Simulation summary

* MnGa2Br6Cl2 (C2/m): r²SCAN+U+rVV10 nearest-neighbour bond length d(Ga–Cl) 2.14 Å, nearest-neighbour bond length d(Ga–Br) 2.34 Å, nearest-neighbour bond length d(Mn–Br) 2.68 Å
* Ti5Si2Sb2 (#64): r2SCAN minimum Si–Si interatomic distance 2.45 Å, nearest-neighbour bond length d(Ti–Si) 2.58 Å, nearest-neighbour bond length d(Ti–Sb) 2.79 Å
* La2Pd6Al (#164): r2SCAN nearest-neighbour bond length d(Pd–Al) 2.49 Å, nearest-neighbour bond length d(La–Pd) 2.96 Å
* RaNpS3 (#62): r²SCAN+rVV10 nearest-neighbour bond length d(Np–S) 2.66 Å, nearest-neighbour bond length d(Ra–S) 3.26 Å
* CaLaAgZn (#216): r2SCAN nearest-neighbour bond length d(Ca–Ag) 3.23 Å, nearest-neighbour bond length d(Ca–Zn) 3.23 Å, nearest-neighbour bond length d(La–Ag) 3.23 Å
* MoPt12Al3 (P4/mmm): r2SCAN nearest-neighbour bond length d(Pt–Al) 2.68 Å, nearest-neighbour bond length d(Mo–Pt) 2.75 Å, minimum Pt–Pt interatomic distance 2.75 Å
* magnesium oxide (MgO) (#186): r2SCAN nearest-neighbour bond length d(Mg–O) 1.97 Å
* TlPu2F8 (C2/m): r2SCAN nearest-neighbour bond length d(Pu–F) 2.30 Å, nearest-neighbour bond length d(Tl–F) 2.87 Å
* Ba2PdCu3Sb4 (#115): r2SCAN nearest-neighbour bond length d(Cu–Sb) 2.66 Å, nearest-neighbour bond length d(Pd–Sb) 2.72 Å, nearest-neighbour bond length d(Ba–Pd) 3.50 Å
* K2NpTa3O12 (#166): r2SCAN nearest-neighbour bond length d(Ta–O) 1.96 Å, nearest-neighbour bond length d(Np–O) 2.01 Å, nearest-neighbour bond length d(K–O) 3.02 Å
* LiIn2AsO6 (R3): r2SCAN nearest-neighbour bond length d(As–O) 1.83 Å, nearest-neighbour bond length d(Li–O) 1.95 Å, nearest-neighbour bond length d(In–O) 2.11 Å
* ScHf2In3 (#123): r2SCAN nearest-neighbour bond length d(Hf–In) 3.11 Å, minimum In–In interatomic distance 3.12 Å, minimum Sc–Sc interatomic distance 3.12 Å